DFT results

a-In-Ga-O (cation ratio In:Ga = 1:5), In atom (with a share of the trapped electrons; neighbours O at 2.11, 2.15, 2.17 and 2.32 Å; nearest metal Ga at 2.62 Å; 2.23 Å from the defect) at an O vacancy (charge 0; the missing O was bonded to 2 In and 2 Ga; nearest metals Ga at 1.0 Å, Ga at 2.2 Å, In at 2.2 Å, In at 2.8 Å and Ga at 3.2 Å)
functional: LAK ΔSCF on r2SCAN geometries
remark: not checked against measurements; a learned potential made the glass
In 3d binding energy relative to the average for indium in the defect-free film: -0.60 eV

gas-phase protolysis Nb((CH3)3CN)(N(CH3)2)3 + H2O2 → Nb((CH3)3CN)(N(CH3)2)2(OOH) + HN(CH3)2
functional: ωB97M-V//ωB97X-D3(BJ)
quantum tunnelling correction factor at 100 °C from the Eckart model for the highest transition state: 1
quantum tunnelling correction factor at 200 °C from the Eckart model for the highest transition state: 1
quantum tunnelling correction factor at 300 °C from the Eckart model for the highest transition state: 1
quantum tunnelling correction factor at 400 °C from the Eckart model for the highest transition state: 1

5-atom Sb cluster supported on H-covered Ru(0001) (one full layer of H, all in fcc hollows), minimum-energy configuration found, non-reacted with the surface
functional: RPBE
remark: the same calculation in r2SCAN+rVV10 missed its lab check; includes the adatoms' reaction with the surface's H; a larger cell may hold a lower, longer shape
binding energy per atom relative to isolated adatoms (positive = bound): -0.18 eV
single-atom removal energy, referenced to an isolated adatom on the surface: -0.36 eV

bare anatase TiO2(101), S atom (bonded to H and C, and to Ti of the surface; donating an H bond to O) of intact adsorbed BuSH, coverage 0.86 per nm²
functional: HSE06 ΔSCF on r2SCAN+rVV10 geometries
remark: its lab check passed, but had no case like this
S 2p3/2 binding energy (referenced to the vacuum level of the adsorbate-free surface, calibrated to one measured line): 168.97 eV

bare (111)-oriented aluminum surface, N atom (bonded to 2 C and Si) of intact adsorbed SiMe2(NMe2)2, coverage 0.91 × 10¹⁴ cm⁻²
functional: PBEsol ΔSCF on r2SCAN+rVV10 geometries
remark: not checked against measurements; the hole is probably overscreened in this small cell; a charge-transfer final state, so the main line may lie higher
N 1s CLS (reference: N bonded to 2 C and Si in gaseous BDMADMS, adsorbate-free surface WF added): 0.58 eV

SiO2 on Si0.5Ge0.5(001) strained to Si, interstitial H (charge +1; 8.3 Å into the Si0.5Ge0.5 from the interface; nearest its centre are H at 0.0 Å, Si at 1.6 Å and Ge at 1.7 Å) in a stack
functional: PBEsol on HSE06 geometries
remark: atoms' shifts narrowly missed their lab check; one small model of the interface; the alloy is an ordered stand-in
initial-state Si 2p XPS shift produced by the defect at a single atomic site 1.6 Å from its center: 0.68 eV
initial-state Ge 2p XPS shift produced by the defect at a single atomic site 1.7 Å from its center: 0.84 eV
initial-state Si 2p XPS shift produced by the defect at a single atomic site 2.9 Å from its center: 0.28 eV
initial-state Ge 2p XPS shift produced by the defect at a single atomic site 3.0 Å from its center: 0.36 eV
initial-state Si 2p XPS shift produced by the defect at a single atomic site 3.1 Å from its center: 0.29 eV
initial-state Si 2p XPS shift produced by the defect at a single atomic site 3.2 Å from its center: 0.33 eV

a-Ga-Zn-O (cation ratio Ga:Zn = 2:1), O atom (bonded to 3 Ga; 3.33 Å from the defect) at interstitial H (charge +1; as a hydroxyl; nearest metals Ga at 2.4 Å, Zn at 2.5 Å, Ga at 2.6 Å, Ga at 3.0 Å and Ga at 3.1 Å)
functional: LAK on r2SCAN geometries
remark: such values missed their lab check; a learned potential made the glass
¹⁷O quadrupolar coupling constant C_Q: 5.76 MHz

α-cristobalite SiO₂(101) with a single-silanol density of 4.9 nm⁻², band of the bend of OH bonded to Hf and Si (the higher in wavenumber of 2 such; one mode per cell) at the reacting site after the step B-O-H* + Hf(NMe2)4 → B-O-Hf(NMe2)3* + HNMe2 (earlier: BCl3 binds at O-H and loses Cl as HCl, then H2O replaces the grafted group's Cl with OH, releasing HCl (twice)), A_cell = 1.6 nm²
functional: r2SCAN+rVV10
remark: not checked against measurements; the product may have lower forms
IR band intensity per simulation cell (electric field along the surface normal): 36 km/mol